substitutional Ga on Si site 1 (2 Ge and 2 Si neighbors) in layer 1 of the a-Ti₀.₅₀(Si,Ge)0.50/Si₀.₅Ge₀.₅ interface (sample 13) by a tunnelling model on HSE06 + spin-orbit coupling -> log10(contact resistivity in ohm-cm²) -8.94
O/Hf(0001) adsorption system by r2SCAN (VASP) -> adsorption energy of oxygen at a coverage of 1/4 ML -6.52 eV, work-function change Δφ at 1/4 monolayer -0.18 eV